Crystal & Symmetry & System & Method & Remark & Result \\
\hline
BaPdZn2 & R-3m & +2.4% biaxial strain in the (0001) plane & hybrid DFT (HSE06) & without LO-TO splitting & highest optical phonon frequency at Γ 144 1/cm \\
NiRu₂W & I4/mmm, #139 & - & DFT (r2SCAN) & - & ρ_calc 13.76 g/cm3; mean nearest-neighbour (NN) spacing 2.639 Å; unit cell dimension a 3.864 Å; unit-cell edge length c 7.189 Å; average distance from the Ru site to its 12 nearest neighbors 2.670 Å \\
ordered LiTaSe₀.₅S₁.₅ & P3m1, #156 & uniaxial ε_[11̄00] = +1.5%, ε⊥ = 0 & hybrid DFT (HSE06) & - & computed band gap 1.09 eV \\
ordered Mg₀.₂₅Hg₀.₇₅O & Pmmm, #47 & - & DFT (r2SCAN) & - & ΔHf -0.85 eV/atom \\
orthorhombic indium vanadate & - & - & hybrid DFT (HSE06) & - & computed smallest direct gap 4.663 eV \\
Ag2CdSnS4 & Pm & +4.5% uniaxial strain along [100], other dimensions held & HSE12s & - & computed smallest direct gap 0.576 eV \\
BaMg₃Se₄ & Pm3̄m, #221 & - & DFT (PBEsol) & - & bulk modulus K 53 GPa \\
LaPt₂TiZn & I4̄m2, #119 & (100) plane strained biaxially by +1.5% & DFT (PBEsol) & - & average volume per atom 19.4 Å³ per atom \\